Calculations on orthorhombic Fe6Co5Ni (Cmmm) ((001) plane strained biaxially by -1%) with EAM (force field) yield a volume of 11.3 Å³/atom. With WC, we obtain for monoclinic MnPt3Ni2 (P2/m) a density of states within about 0.4 eV of the Fermi energy of 1.316 states/eV per atom, a spin polarization near EF of 21.23 % and a highest spin moment of any atom of 3.306 Bohr magnetons.